Sr2SiS4 (P21/m), Bi substituting for S (site 2 of 3), 1 in 16
functional: GGA-PBEsol
cell spin magnetic moment: 1 μB
maximum local spin moment: 0.250 μB

wurtzite-derived magnesium germanium nitride, Sc_Ge center, 1 out of 8
functional: GGA-PBEsol
cell spin magnetic moment: 0.925 μB
maximum local spin moment: 0.128 μB

hexagonal ZnIn2S4 (P-3m1), Hg substituting for In (6-fold site), 1 in 12
functional: LDA
remark: doubtful: the moment doesn't fit the electron count, so bands are partly filled on this k-mesh
cell spin magnetic moment: 0.674 μB
maximum local spin moment: 0.133 μB

copper metasilicate (P2_1/m), Co_Cu center, 1 out of 6
functional: r2SCAN+rVV10
remark: not the ground state
cell spin magnetic moment: 8 μB
maximum local spin moment: 2.688 μB

grossite calcium dialuminate, Hf_Ca center, 1 out of 4
functional: OFR2
remark: doubtful: the moment doesn't fit the electron count, so bands are partly filled on this k-mesh
cell spin magnetic moment: 0.889 μB
maximum local spin moment: 0.618 μB

strontium metasilicate (Pm-3m), Cr_Si center, 1 out of 8
functional: GGA-PBEsol
cell spin magnetic moment: 2 μB
maximum local spin moment: 1.703 μB

AuGaSe2 (P4_2/m), neutral Au_Se center, 32-atom supercell
functional: r2SCAN+D3(BJ)
cell spin magnetic moment: 1 μB
maximum local spin moment: 0.099 μB

strontium orthostannate (P4_2/ncm), Ir_Sn center, 1 out of 4
functional: PBEsol+SOC
remark: doubtful: the moment doesn't fit the electron count, so bands are partly filled on this k-mesh
cell spin magnetic moment: 0.538 μB
maximum local spin moment: 0.269 μB
maximum on-site orbital magnetic moment (absolute value): 0.362 μB

copper(II) tantalate (Immm), W_Ta center, 1 out of 8
functional: LDA+U
cell spin magnetic moment: 3 μB
maximum local spin moment: 0.508 μB

stannite Cu2HgSiTe4, Mo_Si center, 1 out of 5
functional: vdW-DF
remark: doubtful: the moment doesn't fit the electron count, so bands are partly filled on this k-mesh
cell spin magnetic moment: 1.75 μB
maximum local spin moment: 1.632 μB

L12 Fe3Ge, Ir_Fe center, 1 out of 24
functional: r²SCAN
remark: doubtful
cell spin magnetic moment: 61.19 μB

ordered Na0.75Li0.25I (Cmmm), Cd_Na center (site 2 of 2), 1 out of 12
functional: LDA
remark: doubtful
cell spin magnetic moment: 0.318 μB
maximum local spin moment: 0.156 μB

Cl2O2Pb2Sr (C2/m), neutral V_Sr center, 28-atom supercell
functional: r²SCAN
cell spin magnetic moment: 2 μB
maximum local spin moment: 0.275 μB

perovskite potassium tantalate, Re_Ta center, 1 out of 7
functional: r²SCAN
cell spin magnetic moment: 2 μB
maximum local spin moment: 1.394 μB

gamma-indium monoselenide (R3m), Ta_Se center (site 2 of 2), 1 out of 14
functional: r2SCAN+D3(BJ)
cell spin magnetic moment: 1 μB
maximum local spin moment: 0.504 μB

Na2TaBiO6 (R3), Ge substituting for Bi, 1 in 4
functional: HISS
remark: doubtful
cell spin magnetic moment: 0.500 μB
maximum local spin moment: 0.060 μB

Rh3Ni (Pm-3m), Zn substituting for Ni, 1 in 8
functional: r²SCAN
remark: doubtful
cell spin magnetic moment: 17.71 μB

FrScSe2 (P6_3/mmc), Ra_Fr center, 1 out of 8
functional: r²SCAN
remark: doubtful
cell spin magnetic moment: 0.311 μB
maximum local spin moment: 0.029 μB

ordered W0.375Mo0.625 (Im-3m), Fe_Mo center (next to 8 Mo), 1 out of 20
functional: r2SCAN+rVV10
remark: doubtful
cell spin magnetic moment: 3.26 μB

I4Na2Pb (Cmmm), Ag_Pb center, 1 out of 4
functional: SCAN+rVV10
cell spin magnetic moment: 1.002 μB
maximum local spin moment: 0.209 μB

LiRh4GaO8 (F-43m), neutral Rh-on-Ga antisite, 56-atom cell
functional: PBEsol+SOC
cell spin magnetic moment: 2.003 μB
maximum local spin moment: 1.441 μB
maximum on-site orbital magnetic moment (absolute value): 0.214 μB

AsGa3PSb (P3m1), neutral P_Ga center (next to 3 As and 1 P), 36-atom supercell
functional: r²SCAN
remark: doubtful
cell spin magnetic moment: 0.125 μB
maximum local spin moment: 0.019 μB

Al6C3N2 (R-3m), V substituting for Al (next to 1 N), 1 in 24
functional: r2SCAN+rVV10
remark: doubtful: the moment doesn't fit the electron count, so bands are partly filled on this k-mesh
cell spin magnetic moment: 2.25 μB
maximum local spin moment: 1.524 μB

ClHOSr (P6_3mc), Te_Cl center, 1 out of 8
functional: r²SCAN
cell spin magnetic moment: 1 μB
maximum local spin moment: 0.505 μB

Ca2IrNiO6 (C2/m), Pt substituting for Ir, 1 in 4
functional: r2SCAN+rVV10
cell spin magnetic moment: 15 μB
maximum local spin moment: 1.745 μB

Cd4MgTe6Zn (P3m1), Sb_Te center (site 5 of 6), 16.7% Sb doping
functional: r²SCAN
remark: doubtful
cell spin magnetic moment: 0.306 μB
maximum local spin moment: 0.148 μB

GeIn2MgO6 (R3), N_O center (site 2 of 2), 1 out of 24
functional: r²SCAN
cell spin magnetic moment: 1 μB
maximum local spin moment: 0.670 μB

GaAl2N3 (P31m), neutral N vacancy (next to 4 Al), 36-atom cell
functional: r²SCAN
cell spin magnetic moment: 0.998 μB
maximum local spin moment: 0.053 μB

CrRbSe2 (R-3m), neutral Li_i center, 28-atom supercell
functional: MS0
cell spin magnetic moment: 22 μB
maximum local spin moment: 3.278 μB

wurtzite cadmium telluride, Ta_Cd center, 1 out of 18
functional: HSE03
cell spin magnetic moment: 3 μB
maximum local spin moment: 1.342 μB

In2PAs (Pmm2), neutral In-on-P antisite (site 2 of 3), 32-atom cell
functional: BEEF-vdW
remark: doubtful: the moment doesn't fit the electron count, so bands are partly filled on this k-mesh
cell spin magnetic moment: 1.557 μB
maximum local spin moment: 0.203 μB

Hf2TiSiO8 (Cmm2), neutral O vacancy (site 3 of 4), 24-atom cell
functional: WC
remark: doubtful: the moment doesn't fit the electron count, so bands are partly filled on this k-mesh
cell spin magnetic moment: 1.12 μB
maximum local spin moment: 0.699 μB